Crystal; Space group; Functional; Result
Ni4Al11; P-1; DFT (r2SCAN); "nickel 3d occupation number per atom 8.9; centroid of the occupied Ni 3d PDOS (EF = 0) -2.86 eV; aluminum 3p occupation number per atom 2.2; centroid of the occupied Al 3p PDOS (EF = 0) -4.71 eV"
orthorhombic Ba2ScGaSe5; Cmc21; r2SCAN+rVV10; "barium 5p occupation number per atom 6.0; occupied Ba 5p band center relative to the valence band maximum -12.17 eV; scandium 3d occupation number per atom 1.6; gallium 4s occupation number per atom 1.0; occupied Ga 4s band center relative to the valence band maximum -6.94 eV; gallium 4p occupation number per atom 1.8"
orthorhombic Cs3Rb4Au5O2; Immm; DFT (r2SCAN); "cesium 5p occupation number per atom 5.9; occupied Cs 5p band center relative to the valence band maximum -8.92 eV; rubidium 4p occupation number per atom 6.0; occupied Rb 4p band center relative to the valence band maximum -11.76 eV; gold 5d occupation number per atom 9.8; occupied Au 5d band center relative to the valence band maximum -2.93 eV"
MnAlO3; P-1; r2SCAN+U; "manganese 3d occupation number per atom 4.9; occupied Mn 3d band center relative to the valence band maximum -3.66 eV; aluminum 3p occupation number per atom 0.6; occupied Al 3p band center relative to the valence band maximum -4.78 eV; oxygen 2p occupation number per atom 5.1; occupied O 2p band center relative to the valence band maximum -3.60 eV"
monoclinic Sc6MgAl3; P21/m; DFT (r2SCAN); "scandium 3d occupation number per atom 1.9; centroid of the occupied Sc 3d PDOS (EF = 0) -1.23 eV; aluminum 3p occupation number per atom 2.6; centroid of the occupied Al 3p PDOS (EF = 0) -2.16 eV"
tetragonal La2Pt6GeB; I4mm; DFT (r2SCAN); "lanthanum 5d occupation number per atom 2.0; centroid of the occupied La 5d PDOS (EF = 0) -3.71 eV; lanthanum 4f occupation number per atom 0.2; centroid of the occupied La 4f PDOS (EF = 0) -2.77 eV; platinum 5d occupation number per atom 8.9; centroid of the occupied Pt 5d PDOS (EF = 0) -3.83 eV"
YRhIn2; Cmcm; DFT (r2SCAN); "indium 5p occupation number per atom 2.2; centroid of the occupied In 5p PDOS (EF = 0) -2.92 eV"
orthorhombic BiFe(SeO3)3; P212121; r2SCAN+U; "bismuth 6s occupation number per atom 1.8; occupied Bi 6s band center relative to the valence band maximum -8.08 eV; bismuth 6p occupation number per atom 1.3; occupied Bi 6p band center relative to the valence band maximum -3.74 eV; iron 3d occupation number per atom 5.6; occupied Fe 3d band center relative to the valence band maximum -5.68 eV"
PdAu2Zn; P4/mmm; DFT (r2SCAN); "palladium 4d occupation number per atom 9.5; centroid of the occupied Pd 4d PDOS (EF = 0) -2.77 eV; gold 5d occupation number per atom 9.7; centroid of the occupied Au 5d PDOS (EF = 0) -4.75 eV; zinc 3d occupation number per atom 10; centroid of the occupied Zn 3d PDOS (EF = 0) -7.57 eV"
orthorhombic YCuSnSe2S; Cmcm; DFT (r2SCAN); "yttrium 4d occupation number per atom 1.9; copper 3d occupation number per atom 9.7; occupied Cu 3d band center relative to the valence band maximum -2.04 eV; tin 5s occupation number per atom 1.9; occupied Sn 5s band center relative to the valence band maximum -5.94 eV; tin 5p occupation number per atom 1.5"
YPt2Ga; P63/mmc; DFT (r2SCAN); "gallium 4p occupation number per atom 2.2; centroid of the occupied Ga 4p PDOS (EF = 0) -3.71 eV"
orthorhombic BaRuIn4; Pmma; DFT (r2SCAN); "indium 5p occupation number per atom 2.1; centroid of the occupied In 5p PDOS (EF = 0) -2.66 eV"
Mn(OH)Br; P63mc; r2SCAN+U+rVV10; "manganese 3d occupation number per atom 5.2; occupied Mn 3d band center relative to the valence band maximum -3.03 eV; oxygen 2p occupation number per atom 5.2; occupied O 2p band center relative to the valence band maximum -4.52 eV; hydrogen 1s occupation number per atom 0.3; occupied H 1s band center relative to the valence band maximum -6.88 eV"
hexagonal Y3AgAl3Sn2; P-62m; DFT (r2SCAN); "yttrium 4d occupation number per atom 2.2; centroid of the occupied Y 4d PDOS (EF = 0) -2.37 eV; silver 4d occupation number per atom 9.7; centroid of the occupied Ag 4d PDOS (EF = 0) -6.10 eV; aluminum 3p occupation number per atom 2.3; centroid of the occupied Al 3p PDOS (EF = 0) -3.36 eV"
hexagonal ZrTiAsP; P63mc; DFT (r2SCAN); "arsenic 4p occupation number per atom 3.8; centroid of the occupied As 4p PDOS (EF = 0) -3.27 eV; phosphorus 3p occupation number per atom 3.8; centroid of the occupied P 3p PDOS (EF = 0) -4.12 eV"
monoclinic C4H6ClCuN10; P2/c; r2SCAN+rVV10; "hydrogen 1s occupation number per atom 0.6; occupied H 1s band center relative to the valence band maximum -6.36 eV; chlorine 3p occupation number per atom 5.7; occupied Cl 3p band center relative to the valence band maximum -2.13 eV"
orthorhombic Y3Sc2In3; Immm; DFT (r2SCAN); "indium 5p occupation number per atom 2.4; centroid of the occupied In 5p PDOS (EF = 0) -1.96 eV"
monoclinic Hf3Cu2Ga4; C2/m; DFT (r2SCAN); "hafnium 5d occupation number per atom 3.2; centroid of the occupied Hf 5d PDOS (EF = 0) -2.40 eV; copper 3d occupation number per atom 9.6; centroid of the occupied Cu 3d PDOS (EF = 0) -3.57 eV; gallium 4s occupation number per atom 1.0; centroid of the occupied Ga 4s PDOS (EF = 0) -7.31 eV"
hexagonal Hf3Rh2Au3; P-62m; DFT (r2SCAN); "hafnium 5d occupation number per atom 2.9; centroid of the occupied Hf 5d PDOS (EF = 0) -3.04 eV; rhodium 4d occupation number per atom 8.3; centroid of the occupied Rh 4d PDOS (EF = 0) -3.18 eV; gold 5d occupation number per atom 9.6; centroid of the occupied Au 5d PDOS (EF = 0) -5.09 eV"
cubic KLi4Ag3F12; Im-3; DFT (r2SCAN); "potassium 3p occupation number per atom 6.0; centroid of the occupied K 3p PDOS (EF = 0) -10.63 eV; silver 4d occupation number per atom 9.0; centroid of the occupied Ag 4d PDOS (EF = 0) -3.18 eV; fluorine 2p occupation number per atom 5.6; centroid of the occupied F 2p PDOS (EF = 0) -3.32 eV"
rhombohedral Rb4Y3PuSe8; R-3m; r2SCAN+rVV10; "rubidium 4p occupation number per atom 6.0; occupied Rb 4p band center relative to the valence band maximum -11.34 eV; yttrium 4d occupation number per atom 1.7; plutonium 6d occupation number per atom 2.0; plutonium 5f occupation number per atom 5.3; occupied Pu 5f band center relative to the valence band maximum -0.58 eV"
C12H19BiN2O4S; Pc; r2SCAN+rVV10; "nitrogen 2p occupation number per atom 3.1; occupied N 2p band center relative to the valence band maximum -4.09 eV; hydrogen 1s occupation number per atom 0.7; occupied H 1s band center relative to the valence band maximum -4.86 eV; bismuth 6s occupation number per atom 1.8; occupied Bi 6s band center relative to the valence band maximum -8.37 eV"
trigonal V2Mo6Cr; P-3m1; DFT (r2SCAN); "vanadium 3d occupation number per atom 3.9; centroid of the occupied V 3d PDOS (EF = 0) -1.65 eV; molybdenum 4d occupation number per atom 5.2; centroid of the occupied Mo 4d PDOS (EF = 0) -2.73 eV; chromium 3d occupation number per atom 5.1; centroid of the occupied Cr 3d PDOS (EF = 0) -2.04 eV"
fcc krypton; Fm-3m; r2SCAN+rVV10; "krypton 4p occupation number per atom 6.0; occupied Kr 4p band center relative to the valence band maximum -0.66 eV"
orthorhombic Mn2VO4(OH); Pnma; r2SCAN+U; "manganese 3d occupation number per atom 5.1; occupied Mn 3d band center relative to the valence band maximum -2.87 eV; vanadium 3d occupation number per atom 2.9; occupied V 3d band center relative to the valence band maximum -4.81 eV; oxygen 2p occupation number per atom 5.0; occupied O 2p band center relative to the valence band maximum -4.19 eV"
orthorhombic KLaSi(CN2)4; P21212; DFT (r2SCAN); "silicon 3p occupation number per atom 1.3; occupied Si 3p band center relative to the valence band maximum -6.36 eV; carbon 2p occupation number per atom 2.0; occupied C 2p band center relative to the valence band maximum -4.46 eV; nitrogen 2p occupation number per atom 4.0; occupied N 2p band center relative to the valence band maximum -3.16 eV"
SrFe2IrO6(O2); P-1; r2SCAN+U; "iron 3d occupation number per atom 5.7; centroid of the occupied Fe 3d PDOS (EF = 0) -6.39 eV; iridium 5d occupation number per atom 6.0; centroid of the occupied Ir 5d PDOS (EF = 0) -5.39 eV; oxygen 2p occupation number per atom 4.9; centroid of the occupied O 2p PDOS (EF = 0) -3.85 eV"
CaFe(NO)(CN)5·4H2O; P-1; r2SCAN+rVV10; "iron 3d occupation number per atom 6.6; occupied Fe 3d band center relative to the valence band maximum -2.08 eV; carbon 2p occupation number per atom 2.5; occupied C 2p band center relative to the valence band maximum -2.97 eV; oxygen 2p occupation number per atom 4.8; occupied O 2p band center relative to the valence band maximum -4.01 eV"
rhombohedral cobalt hexafluorozirconate; R-3m; r2SCAN+U; "cobalt 3d occupation number per atom 7.1; occupied Co 3d band center relative to the valence band maximum -2.01 eV; zirconium 4d occupation number per atom 1.5; occupied Zr 4d band center relative to the valence band maximum -4.88 eV; fluorine 2p occupation number per atom 5.6; occupied F 2p band center relative to the valence band maximum -3.93 eV"
orthorhombic Mg3Au2Zn2; Cmmm; DFT (r2SCAN); "gold 5d occupation number per atom 9.8; centroid of the occupied Au 5d PDOS (EF = 0) -5.05 eV; zinc 3d occupation number per atom 10; centroid of the occupied Zn 3d PDOS (EF = 0) -7.87 eV"
tetragonal LaMgAgGe2; I-4m2; DFT (r2SCAN); "germanium 4s occupation number per atom 1.5; centroid of the occupied Ge 4s PDOS (EF = 0) -9.03 eV; germanium 4p occupation number per atom 3.3; centroid of the occupied Ge 4p PDOS (EF = 0) -3.03 eV"
γ-silicon nitride; Fd-3m; DFT (r2SCAN); "silicon 3p occupation number per atom 1.1; occupied Si 3p band center relative to the valence band maximum -4.70 eV; nitrogen 2p occupation number per atom 4.5; occupied N 2p band center relative to the valence band maximum -3.55 eV"